Calculations on a (11-20) slab of rhombohedral InGaNAs (R3m) (t_film = 5.6 Å) with PBE yield an E_vac − E_CBM of 4.53 eV.
With PBEsol, we obtain for the (100) surface of Sc2GaN3 (Cmc21) (16.1 Å film) an E_vac − E_CBM of 1.90 eV.
With PBEsol, we obtain for Cs3CuO (P63/mmc) a direction-averaged optical dielectric constant of 5.328.
With r²SCAN, we obtain for Zn4Hg4S4Te3Se (P3m1) (remark: doubtful: it includes the strain energy of another functional's geometry) an energy of mixing ΔE_mix (reference states: ZnHgSSe and ZnHgSTe, both in space group P3m1) of 1.537 meV atom⁻¹.
With PBE, we obtain for a (110) slab of tetragonal Mn2CdSi (P4/mmm) (t_film = 7.7 Å) (remark: doubtful: it includes the strain energy of another functional's geometry) an E_surf of 1.15 J/m^2.
Calculations on a (100) slab of orthorhombic GaAl4As5 (Imm2) (t_film = 8.1 Å) with PBE yield an ionization energy of 5.29 eV.
Calculations on trigonal CdZn3O4 (P3m1) with WC yield a calculated HOMO-LUMO energy gap ΔE_HL of 0.121 eV.
With LDA, we obtain for Ge substituting for Al (site 1 of 2) in Ga3AlAs4 (Cm) (1 in 4) (remark: doubtful: it includes the strain energy of another functional's geometry) a ΔE_sub of 1.64 eV.
With PET-MAD-S 1.6 (machine-learned potential), we obtain for a (110) slab of half-Heusler yttrium platinum antimonide (t_film = 4.6 Å) an E_surf of 1.16 J/m^2.
With PBE, we obtain for a neutral cadmium-on-indium antisite defect (Cd(In)) in orthorhombic CdInGaO4 (Imma) (supercell of 28 atoms) a calculated widest band gap in the vicinity of the Fermi level of 0.645 eV and a calculated HOMO-LUMO energy gap ΔE_HL of 0.000 eV.
Calculations on W3MoTeSe7 (Pm) with PET-OMAD-S (machine-learned potential) (remark: doubtful: it includes the strain energy of another functional's geometry) yield a heat of formation of -0.46 eV per atom.
Calculations on zinc replacing gallium (Zn(Ga)) in rhombohedral GaBP2 (R3m) (1 out of 7) with PBEsol+D3 (remark: doubtful: it includes the strain energy of another functional's geometry) yield a ΔE_sub of 0.28 eV.
Calculations on triclinic Nb3Se2S4 (P1) with PBE+D3(BJ) yield a heat of formation of -1.06 eV per atom.
With PBEsol0, we obtain for a neutral Ga vacancy (site 1 of 2) in Sc3Ga2AlN6 (Cm) (36-atom cell) a calculated HOMO-LUMO energy gap ΔE_HL of 1.809 eV, a total spin magnetic moment of the cell of 3 μ_B and a largest atomic spin magnetic moment of 0.584 μ_B.
Calculations on a sheet of ScAsSe2Te (R3m) (1 layer) with PBE+D3(BJ) (remark: doubtful) yield an E_vac − E_CBM of 5.06 eV.
With PBEsol, we obtain for a (001) slab of monoclinic Pt3Ag2 (C2/m) (t_film = 4.5 Å) an E_surf of 1.54 J/m^2.
With PBEsol, we obtain for orthorhombic SiC2O6 (C222) (remark: doubtful) a direction-averaged hole mass m_h (harmonic mean) of 2.366 mₑ.
With vdW-DF-cx, we obtain for a (100) slab of tetragonal TaPO5 (P4/nmm) (t_film = 12.9 Å) a calculated lowest direct band-gap energy E_dir of 2.848 eV.
Calculations on tetragonal Ge5C (I-4m2) with r²SCAN yield a unit-cell parameter a of 3.750 Å and a unit-cell parameter c of 16.11 Å.
Calculations on the (110) surface of TiTaC2 (P4/mmm) (11.0 Å film) with PBE yield a mean distance to the closest neighbouring atom of 2.134 Å, a geometric slab thickness excluding atomic radii of 8.896 Å and a closest atom–atom distance of 2.059 Å.
With PBEsol, we obtain for a (10-10) slab of 4H-silicon carbide (H-capped slab of thickness 10.7 Å) a calculated band-gap energy of 2.45 eV. As measured, bulk SiC (4H, P63mc) has a band gap of 3.2 eV (indirect).
With PBEsol, we obtain for the neutral barium vacancy (V(Ba)) in orthorhombic BaCl2 (barium chloride) (Pnma) (supercell of 24 atoms) a calculated widest band gap in the vicinity of the Fermi level of 2.491 eV and a calculated HOMO-LUMO energy gap ΔE_HL of 2.307 eV.
Calculations on 2H-niobium disulfide with LDA yield an electronic density of states near the Fermi level (within about 0.2 eV) of 0.872 states/eV per atom.
Calculations on a 2D sheet of Mo2S2SeTe with PBE (remark: doubtful) yield an ionization energy of 4.77 eV.